First-principles data

We ran r2SCAN meta-GGA on interstitial H in amorphous Sn-Zn oxide (Sn:Zn = 1:1) (155-atom sample no. 2, Fermi level at the conduction band minimum, against ½H2) (remark: a learned potential made the glass; not checked against measurements) and found that its formation energy E^f[X^q] of the lowest-energy site, q = +1 is -1.41 eV.